Simulation summary

Task: estimate the ωB97M-V//ωB97X-D3(BJ) result for the gas-phase dissociative ionization e⁻ + NbCl4(NCO) → NbCl3(NCO) + Cl⁺ + 2 e⁻ (remark: not checked against measurements).
Answer: thermodynamic threshold energy at 0 K 15.82 eV

Q: What does PBE0-D3(BJ)//ωB97X-D3(BJ) give for the I-loss channel forming CrI⁻ in DEA to gaseous CrI2 (remark: not checked against measurements; a ground state's spin is unsure)?
A: The thermodynamic threshold energy at 0 K is 1.07 eV.

Task: estimate the B2GP-PLYP-D3(BJ)//ωB97X-D3(BJ) result for the gas-phase ion-pair formation e⁻ + IrCp(OH2) → Ir(OH2)⁺ + Cp⁻ + e⁻ (remark: not checked against measurements; includes a large, rough spin-orbit shift; a ground state's spin is unsure).
Answer: thermodynamic threshold energy at 0 K 9.09 eV

Task: estimate the B2GP-PLYP-D3(BJ)//ωB97X-D3(BJ) result for the gas-phase ion-pair formation e⁻ + TaOI2 → TaOI⁺ + I⁻ + e⁻ (remark: not checked against measurements).
Answer: thermodynamic threshold energy at 0 K 8.57 eV

Q: What does r²SCAN-D4//ωB97X-D3(BJ) give for the AlCl2⁺ + H + 2e⁻ channel in electron ionization of gaseous AlHCl2 (remark: not checked against measurements)?
A: The thermodynamic threshold energy at 0 K is 11.34 eV.

Task: estimate the B2GP-PLYP-D3(BJ)//ωB97X-D3(BJ) result for the gas-phase ion-pair formation e⁻ + Ir(acac)(C4H6) → Ir(acac)⁻ + 1,3-C4H6⁺ + e⁻ (acac: acetylacetonato, ligand: butadiene) (remark: not checked against measurements; a ground state's spin is unsure).
Answer: thermodynamic threshold energy at 0 K 12.59 eV

Task: estimate the PBE0-D3(BJ)//ωB97X-D3(BJ) result for the gas-phase dissociative electron attachment e⁻ + InMe2(OPh) → InMe2⁻ + OPh (remark: not checked against measurements).
Answer: thermodynamic threshold energy at 0 K 1.59 eV

Q: What does PBE0-D3(BJ)//ωB97X-D3(BJ) give for the gas-phase ion-pair formation e⁻ + Mo(NtBu)2H → Mo(NtBu)H⁻ + NtBu⁺ (rearranged) + e⁻ (remark: not checked against measurements; a ground state's spin is unsure)?
A: The thermodynamic threshold energy at 0 K is 9.92 eV.

Task: estimate the B2GP-PLYP-D3(BJ)//ωB97X-D3(BJ) result for the gas-phase dissociative ionization e⁻ + TiEtCl → TiEt + Cl⁺ + 2 e⁻ (remark: not checked against measurements).
Answer: thermodynamic threshold energy at 0 K 17.95 eV

Q: What does PBE0-D3(BJ)//ωB97X-D3(BJ) give for the gas-phase dissociative electron attachment e⁻ + VCl2 → VCl + Cl⁻ (remark: not checked against measurements)?
A: The thermodynamic threshold energy at 0 K is 1.19 eV.

Q: What does ωB97M-V//ωB97X-D3(BJ) give for the gas-phase dissociative electron attachment e⁻ + AlMe2(Me-amd) → AlMe(Me-amd)⁻ + CH3 (Me-amd: N,N'-dimethylacetamidinato) (remark: not checked against measurements)?
A: The thermodynamic threshold energy at 0 K is 3.34 eV.

Q: What does PBE0-D3(BJ)//ωB97X-D3(BJ) give for the Cl-loss channel forming ScCl⁻ in DEA to gaseous ScCl2 (remark: not checked against measurements)?
A: The thermodynamic threshold energy at 0 K is 3.83 eV.

Task: estimate the r²SCAN-D4//ωB97X-D3(BJ) result for dissociative ionization of gaseous Ru(CO)3(OH2) to Ru(CO)3⁺ + H2O + 2e⁻ by electron impact (remark: not checked against measurements).
Answer: thermodynamic threshold energy at 0 K 8.71 eV

Task: estimate the B2GP-PLYP-D3(BJ)//ωB97X-D3(BJ) result for the dipolar dissociation (DD) channel e⁻ + ReOCl3 → O⁻ + [ReCl3]⁺ + e⁻ (gas phase) (remark: not checked against measurements).
Answer: thermodynamic threshold energy at 0 K 13.36 eV

Task: estimate the PBE0-D3(BJ)//ωB97X-D3(BJ) result for the gas-phase dissociative electron attachment e⁻ + TiCpCl → TiCl + Cp⁻ (remark: not checked against measurements).
Answer: thermodynamic threshold energy at 0 K 2.79 eV

Q: What does B2GP-PLYP-D3(BJ)//ωB97X-D3(BJ) give for the gas-phase dissociative electron attachment e⁻ + TiCp(OMe) → TiCp⁻ + OCH3 (remark: not checked against measurements; a ground state's spin is unsure)?
A: The thermodynamic threshold energy at 0 K is 4.65 eV.

Task: estimate the ωB97M-V//ωB97X-D3(BJ) result for the gas-phase ion-pair formation e⁻ + phenol → C6H5O⁺ (SMILES Oc1[c]cccc1) + H⁻ + e⁻ (remark: not checked against measurements).
Answer: thermodynamic threshold energy at 0 K 12.48 eV

Q: What does r²SCAN-D4//ωB97X-D3(BJ) give for the gas-phase dissociative electron attachment e⁻ + BH2(iPr) → BH(iPr) + H⁻ (remark: not checked against measurements)?
A: The thermodynamic threshold energy at 0 K is 3.56 eV.

Task: estimate the ωB97M-V//ωB97X-D3(BJ) result for the gas-phase dissociative ionization e⁻ + Ru(CO)(CNMe) → Ru(CNMe)⁺ + CO + 2 e⁻ (CNMe: methyl isocyanide) (remark: not checked against measurements; unsure, as CCSD(T) disagrees; a ground state's spin is unsure).
Answer: thermodynamic threshold energy at 0 K 7.77 eV

Task: estimate the CCSD(T)//ωB97X-D3(BJ) result for the gas-phase electron-impact dissociative ionization PH2(NCO) + e⁻ → NCO⁺ + PH2 + 2e⁻ (remark: not checked against measurements).
Answer: thermodynamic threshold energy at 0 K 15.21 eV

Q: What does ωB97M-V//ωB97X-D3(BJ) give for the gas-phase dissociative electron attachment e⁻ + SnMe3Br → SnMe3 + Br⁻ (remark: not checked against measurements)?
A: The thermodynamic threshold energy at 0 K is 0.42 eV.

Q: What does B2GP-PLYP-D3(BJ)//ωB97X-D3(BJ) give for the F-loss channel forming CF2CI⁻ in DEA to gaseous C2F3I (parent molecule: trifluoroiodoethylene) (remark: not checked against measurements)?
A: The thermodynamic threshold energy at 0 K is 2.27 eV.

Task: estimate the PBE0-D3(BJ)//ωB97X-D3(BJ) result for the gas-phase ion-pair formation e⁻ + POF2 → PF2⁺ + O⁻ + e⁻ (remark: not checked against measurements).
Answer: thermodynamic threshold energy at 0 K 12.71 eV

Q: What does B2GP-PLYP-D3(BJ)//ωB97X-D3(BJ) give for the gas-phase ion-pair formation e⁻ + NbCl4(NHMe) → NbCl4⁻ + NHMe⁺ (rearranged) + e⁻ (remark: not checked against measurements)?
A: The thermodynamic threshold energy at 0 K is 6.26 eV.

Task: estimate the ωB97M-V//ωB97X-D3(BJ) result for the gas-phase dissociative electron attachment e⁻ + Ge(NMe2)3 → Ge(NMe2)2 + NMe2⁻ (remark: not checked against measurements).
Answer: thermodynamic threshold energy at 0 K 0.53 eV

Task: estimate the PBE0-D3(BJ)//ωB97X-D3(BJ) result for the gas-phase dissociative electron attachment e⁻ + WOCl4(C2H4) → WCl4(C2H4)⁻ + O (remark: not checked against measurements).
Answer: thermodynamic threshold energy at 0 K 2.38 eV

Q: What does r²SCAN-D4//ωB97X-D3(BJ) give for the gas-phase electron-impact dissociative ionization BCl(NH2) + e⁻ → NH2⁺ + BCl + 2e⁻ (remark: not checked against measurements)?
A: The thermodynamic threshold energy at 0 K is 15.40 eV.

Q: What does r²SCAN-D4//ωB97X-D3(BJ) give for the gas-phase dissociative ionization e⁻ + GeCl3(OtBu) → GeCl2(OtBu)⁺ + Cl + 2 e⁻ (remark: not checked against measurements)?
A: The thermodynamic threshold energy at 0 K is 11.52 eV.

Q: What does PBE0-D3(BJ)//ωB97X-D3(BJ) give for the gas-phase dissociative electron attachment e⁻ + SiPh(OMe)2 → Si(OMe)2 + Ph⁻ (remark: not checked against measurements)?
A: The thermodynamic threshold energy at 0 K is 1.32 eV.

Task: estimate the B2GP-PLYP-D3(BJ)//ωB97X-D3(BJ) result for the gas-phase dissociative electron attachment e⁻ + SiMe2(OSiH3) → SiMe(OSiH3)⁻ + CH3 (remark: not checked against measurements).
Answer: thermodynamic threshold energy at 0 K 1.97 eV

Q: What does CCSD(T)//ωB97X-D3(BJ) give for the gas-phase dissociative electron attachment e⁻ + ZnEtBr → ZnEt + Br⁻ (remark: not checked against measurements)?
A: The thermodynamic threshold energy at 0 K is 0.87 eV.

Q: What does ωB97M-V//ωB97X-D3(BJ) give for the gas-phase DEA pathway from CF3CH2CHF2 to the fragment anion CHF2⁻ and its neutral counterpart CF3CH2 (parent molecule: 1,1,1,3,3-pentafluoropropane) (remark: not checked against measurements)?
A: The thermodynamic threshold energy at 0 K is 3.32 eV.